First-principles data

- Hf1 S3 Se1 V1 in Pm, no. 6: rVV10 incompressibility 39 GPa
- Re1 Ta2 in I4/mmm, no. 139: LDA incompressibility 286 GPa
- C6H14P4O4Te2 in P-1, no. 2: rVV10 incompressibility 11 GPa
- YS2 in P21/c: PET-OMat-S (machine-learned potential) incompressibility 77 GPa
- Na2PtS2 in Immm: PET-OMAD-S+D3(BJ) (machine-learned potential) incompressibility 50 GPa
- Hf1 Ta1 Te6 Zr1 in Cm, no. 8: rVV10 incompressibility 32 GPa
- WNbPt2 in Cmmm, on the lattice of WMoPt2: PBEsol incompressibility 332 GPa
- Al1 Co1 Cu1 in I4mm, no. 107: PBEsol incompressibility 174 GPa
- S1 Sc2 Y1 in R-3m, no. 166: HSE06 incompressibility 63 GPa
- Ti4PbSiN2 in P2/m: HISS incompressibility 178 GPa
- Ca1 Co1 Ge2 Pd1 in I-4m2, no. 119: r2SCAN incompressibility 94 GPa
- Cd1 Hg2 Te5 Zn2 in R3m, no. 160: MACE-MPA-0+D3(BJ) (machine-learned potential) incompressibility 44 GPa